Q: What does GGA-PBE give for Al$_{2}$GaInO$_{6}$ (space group Pm, no. 6) (remark: doubtful: it includes the strain energy of another functional's geometry)?
A: The energy of mixing from GaAl3O6 and GaIn3O6 in the Pm structure is -28.10 meV/atom.